## gaseous Co(tBu-dad)2⁺, triplet, cation of: bis(1,4-di-tert-butyl-1,4-diazabutadiene)cobalt
r2SCAN-D4//ωB97X-D3(BJ) results
electronic energy difference E(quintet) − E(triplet): 0.48 eV